Calculated properties

HSE run on Cd4ZnO5 in R3m, at 4 GPa finished: reflectance at 589 nm = 15.74 %, n(589 nm) = 2.120, imaginary refractive index (589 nm) = 0.575, n(193 nm) = 1.857, imaginary refractive index (193 nm) = 0.505
r²SCAN run on SrCaPdNiAs4 in P1, -0.5% uniaxial strain along [100] finished: cell volume per atom = 20.4 Å^3/atom